transition-state theory on rev-vdW-DF2//r2SCAN+rVV10 predicts that pentakis(dimethylamido)tantalum adsorbed on a full inhibitor layer of acetic acid (bound by AcOH → C2H3O2* + ½ H2; 7.4 per nm²), less one molecule per cell, on bare W(110) (1.48 nm² cell, gas at 10 Pa) (remark: not checked against measurements; with estimated vibrations) has a log10 of the equilibrium fractional coverage by the intact molecule, ignoring reactions (250 °C) of -11.8.
transition-state theory on optB88-vdW//r2SCAN+rVV10 gives ethanethiol adsorbed on amorphous Al$_2$O$_3$ with 7.2×10¹⁴ OH/cm² (surface cell area 1.11 nm², p = 10 Pa) (remark: not checked against measurements; one patch of a glass that a learned potential made; the slab has a lower form) a log10 of the equilibrium fractional coverage by the intact molecule, ignoring reactions (250 °C) of -5.0.
transition-state theory on HSE06-D3(BJ)//r2SCAN+rVV10 predicts that bis(cyclopentadienyl)ruthenium adsorbed on amorphous SiO$_2$ with 4.1×10¹⁴ OH/cm² (surface cell area 1.45 nm², p = 10 Pa) (remark: not checked against measurements; one patch of a glass that a learned potential made; the slab has a lower form) has a log10 of the equilibrium fractional coverage by the intact molecule, ignoring reactions (250 °C) of -3.4.
transition-state theory on r2SCAN+rVV10 predicts that tetrakis(dimethylamido)hafnium adsorbed on a full inhibitor layer of hexanethiol (bound by HexSH → C6H13S* + ½ H2; 6.1 per nm²) on bare Cu(111) (1.48 nm² cell, gas at 10 Pa) (remark: not checked against measurements; with estimated vibrations) has a log10 of the equilibrium fractional coverage by the intact molecule, ignoring reactions (250 °C) of -11.5.
transition-state theory on optB88-vdW//r2SCAN+rVV10 predicts that MoCl5 adsorbed on a full inhibitor layer of C6H6 (bound by C6H6 → C6H5* + ½ H2; 2.6 per nm²) on bare Mo(110) (1.54 nm² cell, gas at 10 Pa) (remark: not checked against measurements; the adsorbed precursor is ionized, so this holds only at about one per cell; with estimated vibrations) has a log10 of the equilibrium fractional coverage by the intact molecule, ignoring reactions (400 °C) of -1.3.
transition-state theory on r2SCAN+rVV10 predicts that (cyclopentadienyl)tris(dimethylamido)hafnium adsorbed on a full inhibitor layer of 2,2,6,6-tetramethyl-3,5-heptanedione (enol) (bound by Hthd + OH* → C11H19O2* + H2O; 1.7 per nm²), less one molecule per cell, on amorphous HfO$_2$ with 6.7×10¹⁴ OH/cm² (surface cell area 1.19 nm², p = 10 Pa) (remark: not checked against measurements; one patch of a glass that a learned potential made; with estimated vibrations) has a log10 of the equilibrium fractional coverage by the intact molecule, ignoring reactions (250 °C) of -5.2.
transition-state theory on HSE06-D3(BJ)//r2SCAN+rVV10 predicts that aniline adsorbed on β-Si3N4(0001) with 6.0 Cl and 6.0 NH per nm² (1.50 nm² cell, gas at 10 Pa) (remark: not checked against measurements) has a log10 of the equilibrium fractional coverage by the intact molecule, ignoring reactions (250 °C) of -8.6.
transition-state theory on HSE06-D3(BJ)//r2SCAN+rVV10 predicts that TiCl4 adsorbed on amorphous TiO2 with 4.1 OH per nm² (1.46 nm² cell, gas at 10 Pa) (remark: not checked against measurements; one patch of a glass that a learned potential made; the adsorbed molecule has a nearly broken bond) has a log10 of the equilibrium fractional coverage by the intact molecule, ignoring reactions (250 °C) of 0.0.
transition-state theory on rev-vdW-DF2//r2SCAN+rVV10 predicts that RuO4 adsorbed on a full inhibitor layer of bis(dimethylamino)dimethylsilane (bound by SiMe2(NMe2)2 → SiC6H17N2* + ½ H2; 1.9 per nm²), less one molecule per cell, on bare Ru(0001) slab (surface cell area 1.57 nm², p = 10 Pa) (remark: not checked against measurements; with estimated vibrations) has a log10 of the equilibrium fractional coverage by the intact molecule, ignoring reactions (250 °C) of 0.0.
transition-state theory on r2SCAN+rVV10 predicts that tricarbonyl(trimethylenemethane)ruthenium adsorbed on a full inhibitor layer of trimethoxy(propyl)silane (bound by Si(nPr)(OMe)3 → SiC5H13O2* + CH3O*; 1.7 per nm²), less one molecule per cell, on clean TiN (100) facet (surface cell area 1.78 nm², p = 10 Pa) (remark: not checked against measurements; with estimated vibrations) has a log10 of the equilibrium fractional coverage by the intact molecule, ignoring reactions (250 °C) of 0.0.
transition-state theory on HSE06-D3(BJ)//r2SCAN+rVV10 predicts that H2O adsorbed on a full inhibitor layer of trimethoxy(propyl)silane (bound by Si(nPr)(OMe)3 + H* → SiC5H13O2* + CH4O; 1.6 per nm²) on amorphous Ta2O5 with 4.7 OH per nm² (1.27 nm² cell, gas at 10 Pa) (remark: r2SCAN+rVV10 missed its lab check on layers' densities and losses; one patch of a glass that a learned potential made; the slab has a lower form) has a log10 of the equilibrium fractional coverage by the intact molecule, ignoring reactions (250 °C) of -6.8.
transition-state theory on optB88-vdW//r2SCAN+rVV10 predicts that Ge2H6 adsorbed on Si(100)-(2×1), with one H on each dimer atom (1.18 nm² cell, gas at 10 Pa) (remark: not checked against measurements) has a log10 of the equilibrium fractional coverage by the intact molecule, ignoring reactions (250 °C) of -8.2.